Calculated properties

Formula & Symmetry & System & Theory & Remark & Result \\
\hline
Fe1 Mg1 Sc2 & P4/mmm & - & HSE12s & without LO-TO splitting & maximum zone-center phonon frequency (no LO-TO splitting) 295 cm⁻¹ \\
S4 Sc5 Se1 & Immm & - & r2SCAN meta-GGA & - & E_f -2.1 eV per atom \\
Ir2 Si2 Y1 & P4/nmm & - & r2SCAN meta-GGA & - & N(E) within ~0.2 eV of EF 0.467 states/eV per atom \\
Ge1 Li2 Pb1 Se4 & I-42m & - & PET-OMat-S (machine-learned potential) & - & volume per atom 25 Å3/atom \\
F6 Li1 Ti1 Tl1 & P312 & +1.5% biaxial strain in the (0001) plane & DD-r²SCANH & - & calculated Eg (direct) 7.455 eV \\
Cu2 Fe1 Ni8 & C2/m & - & r²SCAN-L & - & N(E) within ~0.4 eV of EF 0.972 states/eV per atom; spin polarisation of the electronic states near the Fermi level -59.29 %; max. atomic spin moment ms 2.857 μB \\
WSBr4 & P-1 & on the lattice of WSCl4 & HSE12s & - & calculated Eg (direct) 2.053 eV; optical transition energy (median) 4.464 eV \\
MnC18N5H16O4 & P-1 & - & mBEEF & - & max. atomic spin moment ms 3.668 μB \\